With DFT (LDA), we obtain for Na₃HCl₂ (space group P-3m1) a CBM effective mass of 0.39 m0.

With DFT (LDA), we obtain for AgBa₂Br₅ (space group C2/c) a CBM effective mass of 0.34 m0.

With DFT (LDA), we obtain for ordered MgS₀.₅Te₀.₅ (space group P3m1) a CBM effective mass of 0.23 m0.

With WC, we obtain for Ba4RhAsBrCl (space group P2/m) a CBM effective mass of 0.37 m0.

With DFT-r2SCAN, we obtain for Pb₂MnTeO₆ (space group Fm-3m) (remark: not the ground state) a CBM effective mass of 0.43 m0.

With DFT-r2SCAN, we obtain for Ca2MgTe3 (space group Cmcm) (remark: doubtful) a CBM effective mass of 0.71 m0.

Calculations on NaAlHfO₄ (space group I-4) with DFT-r2SCAN yield a CBM effective mass of 0.54 m0.

With DFT-PBEsol, we obtain for InTaF₆ (space group Fm-3m) (remark: doubtful: two programs disagree under PBEsol) a CBM effective mass of 3.28 m0.